Formula	Space group	System	Functional	Remark	E_f [eV]
HfNbCN	P3m1	V_Nb[0] center (next to 3 C and 3 N), 32-atom supercell, referenced to the pure elements	hybrid DFT (HSE06)	doubtful: it includes the strain energy of another functional's geometry	4.8
TiCo8	I4/mmm	neutral Co vacancy (next to 11 Co and 1 Ti), 27-atom cell, Ti-rich	WC	doubtful: it includes the strain energy of another functional's geometry	2.2
Hf3CrAl3Ge2	P31m	neutral Hf vacancy, 27-atom cell, from the pure elements	DFT (r2SCAN)	doubtful	1.7
Zr2O	P312	V_O[0] center (site 3 of 5), in the zirconium-rich limit, using a cell of 36 atoms	DFT (PBEsol)	-	-0.7
YGa5Al	P4/mmm	Ga_Y[0] center, 28-atom supercell, referenced to the pure elements	DFT (r2SCAN)	-	2.9
YZrMo4	F-43m	V_Y[0] center, 24-atom supercell, referenced to the pure elements	r²SCAN+D3(BJ)-ATM	-	5.1
CaPd2In7	I4/mmm	V_In[0] center (5-fold site), 30-atom supercell, referenced to the pure elements	DFT (PBEsol)	-	1.3
EuRu2P2	I4/mmm	neutral P-on-Ru antisite, 25-atom cell, from the pure elements	PET-OMat-S (machine-learned potential)	-	2.6